Computed values

formula & space group & system & method & remark & result \\
\hline
LiNbO3-type PbZnO$_3$ & - & electrons in the conduction band & r²SCAN+SOC & The undoped crystal's own electrons and holes change the coefficient by 10 μV/K or more up to 10¹⁸ per cm³ at 300 K, up to 10¹⁹ at 600 K and up to 10¹⁹ at 900 K, and the second set's often at heavier doping and lower temperature too. Those values hang on the gap, and on giving electrons and holes the same relaxation time. r2SCAN usually makes a gap too narrow. HSE06 gives these bands a gap of 1.19 eV & highest power factor normalised by the relaxation time at 300 K 1.7 ×10¹⁰ W/(m K² s); highest power factor normalised by the relaxation time at 600 K 4.4 ×10¹⁰ W/(m K² s); highest power factor normalised by the relaxation time at 900 K 7.5 ×10¹⁰ W/(m K² s) \\
LiAlB$_{14}$ & #74 & mobile holes (h⁺) & HSE06+SOC & - & thermopower at 600 K for a doping level of 1e+18 cm⁻³ 647 uV/K; thermopower at 600 K for a doping level of 1e+19 cm⁻³ 451 uV/K; thermopower at 600 K for a doping level of 1e+20 cm⁻³ 268 uV/K; thermopower at 600 K for a doping level of 1e+21 cm⁻³ 116 uV/K \\